Simulation summary

## CoCu3 [C2/m, No. 12]
HISS results
near-Fermi-level density of states (DOS, window half-width ≈ 0.2 eV): 0.222 states/eV per atom
spin polarization around the Fermi energy: -14.98 %
largest on-site spin moment: 1.954 μB

## UNCl [P4/nmm]
MS1 results
remark: doubtful
near-Fermi-level density of states (DOS, window half-width ≈ 0.2 eV): 0.890 states/eV per atom
spin polarization around the Fermi energy: 100 %